## GaIn4P4As (Imm2, orthorhombic)
DFT-PBEsol results
bulk modulus: 67 GPa

## (101) Zn2CuY3 surface (P4/mmm, tetragonal), thickness t = 6.6 Å
r²SCAN+D3(BJ)-ATM results
work function: 3.69 eV